First-principles data

formula & space group & case & functional & remark & result \\
\hline
LaN2 & Fm-3m & (110) surface plane, 8.1 Å slab & PET-OMAD-S (machine-learned potential) & - & γ_surf -1.04 J/m^2 \\
Hf3CuGa3 & C2/m & Ta_Hf (9-fold site), sublattice concentration 1/18 & PBEsol & - & substitution energy 0.85 eV \\
CsTe2O6 & Fd-3m & neutral Cs vacancy, 36-atom cell, from the pure elements & MACE-MPA-0 (machine-learned potential) & - & formation enthalpy 3.92 eV \\
Ca6Sn2O & Fm-3m & neutral V_Sn, 36-atom supercell, referenced to the pure elements & PBEsol & doubtful & formation enthalpy 3.73 eV \\